hexagonal YPd2Al3 (P6/mmm, No. 191) / r²SCAN / density 6.07 g/cm3 / E_hull (compound itself excluded from the hull) -35 meV atom⁻¹ / cohesive energy 4.75 eV atom⁻¹ / N(EF) 0.37 per eV per atom